r²SCAN+rVV10 gives Si-site Cu in trigonal Mg2SiO4 (magnesium orthosilicate) (P-3m1) (1 out of 6) a total spin magnetic moment of the cell of 3 Bohr magnetons and a maximum site-projected spin moment of 1.041 Bohr magnetons.
HSE06 gives Sc4TiN5 (I4/mmm) a N(E) within ~0.4 eV of EF of 0.122 states/eV per atom.
r2SCAN predicts that monoclinic MnOF2 (P21/c) has an a of 7.486 Å, a unit-cell parameter b of 4.841 Å, a unit-cell parameter c of 5.766 Å, a calculated density of 3.541 g/cm^3, a mean NN distance of 1.820 Å and a β angle of the conventional unit cell of 102.1 °.
LDA gives a two-dimensional structure of monoclinic Sn3Se3S (P21/m) (2-layer stack) a computed Eg of 0.22 eV.
r²SCAN+rVV10 gives the monoclinic ScGa2AlO6 (001) surface (C2/c) (7.7 Å thick) a specific surface energy of 1.75 J m-2.
r2SCAN predicts that a neutral La-on-Y antisite defect in trigonal LaY2Ga6 (P-31m) (calculated in a cell of 27 atoms) has a N(E) within ~0.4 eV of EF of 0.412 states/eV per atom.
r2SCAN predicts that Sn-site In (site 1 of 2) in tetragonal CrPd12Sn3 (P4/mmm) (1 out of 6) has a ΔE_sub of 0.01 eV.
MACE-MPA-0 (machine-learned potential) predicts that trigonal La3O8 (P-31m) has a highest zone-center phonon frequency of the computed cell of 379.4 cm-1.
r²SCAN+D4 predicts that In2Al5GaTe3SeS4 (Cm) (remark: doubtful: it includes the strain energy of another functional's geometry) has a mixing energy relative to In2Al5GaTe4S4 and In2Al5GaSe4S4 in the Cm structure of 5.060 meV atom⁻¹.
r2SCAN predicts that monoclinic Li8ZnCdN4 (P2/m) has a V/N of 10.6 Å³/atom.
PBEsol+DMFT gives Fe substituting for Pb (site 2 of 2) in Pb3O4 (Pbam) (1 in 12) a maximum long-time d-shell magnetic moment in the paramagnetic phase of 3.820 Bohr magnetons and a largest instantaneous d-shell magnetic moment of 3.852 Bohr magnetons.
rVV10 predicts that a sheet of Hf2STe3 (C2/m) (3 layers) has an energy of cleavage of 0.34 J m-2.
LDA predicts that the trigonal Pt2In3 (0001) surface (P-3m1) (16.6 Å thick) (remark: doubtful: it includes the strain energy of another functional's geometry) has a specific surface energy of 1.23 J m-2.
r2SCAN predicts that a neutral missing N atom (next to 1 Ti and 5 Zr) in orthorhombic Zr3TiN4 (Cmmm) (32-atom supercell, referenced to the pure elements) has a formation enthalpy of 3.48 eV.
PBEsol predicts that monoclinic Cu2Sn2As3Sb (C2) has a V/N of 24.8 Å³/atom.
PBEsol predicts that the (11-20) surface of TiTaZnC (R3m) (9.2 Å film) has a specific surface energy of 2.47 J m-2.
PBEsol predicts that rhombohedral La2CoSi (R3m) has an a of 4.039 Å and a unit-cell parameter c of 22.64 Å.
r2SCAN predicts that the (100) surface of LaPdAuGe2 (P4/nmm) (8.8 Å film) has a specific surface energy of 1.12 J m-2.
BLYP gives the hexagonal Hf6NiSe2 (10-10) surface (P-62m) (19.0 Å thick) (remark: doubtful: it includes the strain energy of another functional's geometry) a specific surface energy of 0.70 J m-2.
HSEsol gives Mo-site Ga in trigonal TaMoSi2C4 (P3m1) (1 out of 4) (remark: doubtful: the cell isn't fully relaxed) a N(E) within ~0.4 eV of EF of 0.255 states/eV per atom.
r2SCAN predicts that a neutral missing Sn atom (site 2 of 6) in monoclinic Sn3Ge2 (Cm) (calculated in a cell of 30 atoms) has a mean outward relaxation of the nearest neighbours around the defect of -0.661 Å and a maximum host-atom displacement of 2.374 Å.
PBEsol gives C-site P (next to 6 Ta) in monoclinic Zr2Ta2MoC5 (Cm) (1 out of 15) a ΔE_sub of 1.20 eV.
PET-OMAD-S (machine-learned potential) gives orthorhombic Al3In3P2As3Sb (Pmm2) a longitudinal wave speed cL in a polycrystal of 4.686 km/s, an aggregate shear-wave velocity VS of 2.531 km/s and a Debye temperature (elastic) of 286.1 K.
PET-OMat-S (machine-learned potential) gives rhombohedral Co5Pt2Ni (R3m) a Voigt–Reuss–Hill shear modulus of 87.48 GPa, a Young's modulus (Voigt–Reuss–Hill average) of 230.5 GPa, a second-order elastic constant C11 of 385.0 GPa, a second-order elastic constant C12 of 152.5 GPa, a second-order elastic constant C13 of 121.8 GPa and a second-order elastic constant C33 of 338.4 GPa.
PBEsol gives Y-site Hf in orthorhombic YVO4 (yttrium orthovanadate) (Cmcm) (1 out of 6) (remark: doubtful: the moment doesn't fit the electron count, so bands are partly filled on this k-mesh) a total spin magnetic moment of the cell of 0.771 Bohr magnetons and a maximum site-projected spin moment of 0.138 Bohr magnetons.
HSE06+D3 predicts that a two-dimensional structure of monoclinic MgCdI4 (P2/m) (2-layer stack) has an energy of cleavage of 0.14 J m-2.
r2SCAN gives a neutral La vacancy (9-fold site) in La3W2N6 (I4/mmm) (33-atom cell) a N(E) within ~0.4 eV of EF of 0.295 states/eV per atom.
PBEsol predicts that the A15 iron (001) surface (11.6 Å thick) has a net magnetization of 2.23 μB per atom.
evGW0@r²SCAN predicts that Nb-site Y in ilmenite-type LN (1 out of 8) has a computed width of the largest electronic gap close to EF of 6.072 eV and a computed HOMO-LUMO energy gap ΔEHL of 6.072 eV. In experiments on undoped LiNbO3 (R3c), the band gap is 4.0 eV (approximate value).
r²SCAN+D3(BJ) predicts that Sb4AsTe7 (P-3m1) has an E_f of -0.06 eV per atom.
LDA predicts that the (100) surface of IrRh (Pmmn) (12.1 Å film) has a specific surface energy of 3.63 J m-2.
rVV10 gives a two-dimensional structure of monoclinic TaMnTe2 (P21/c) (2-layer stack) a mean NN distance of 2.540 Å, a thickness excluding van der Waals radii of 12.26 Å and an average layer-to-layer distance of 7.572 Å.